With PBEsol, we obtain for Cu self-diffusion along the Σ17 (410)[001] symmetric tilt grain boundary in fcc Cu (remark: the same calculation in r2SCAN missed its lab check; may depend on the cell's width) an activation energy for Cu self-interstitial migration along [1-40] of 2.76 eV.